Computed values

| Formula | Symmetry | Case | Theory | Remark | Isotropic hyperfine parameter a for ²⁷Al [MHz] | b(²⁷Al) = (A$_{∥}$ − A$_{iso}$)/2 [MHz] |
|---|---|---|---|---|---|---|
| theta-Al$_{2}$O$_{3}$ | - | (V$_\text{O}$ + V$_\text{O}$) complex, charge -1, spin 1/2, on the O site with 3 Al at a mean 1.83 Å and the O site with 3 Al at a mean 1.79 Å, about C1 symmetry, nucleus: Al with 3 O at 1.79 to 1.84 Å, 3.15 Å from the atom with the most spin | PBEsol on HSE06 geometries | the isotropic part lacks core polarization | 288 | 12.0 |
| wurtzite AlN | #186 | (Zn$_\text{Al}$ + Ga$_\text{Al}$) complex, charge +1, spin 1, about Cs symmetry, nucleus: Al with 4 N at 1.87 to 1.90 Å, 3.75 Å from the atom with the most spin, mean of 2 alike | DD-PBE0 on HSE06 geometries | the isotropic part lacks core polarization | -12.4 | 0.63 |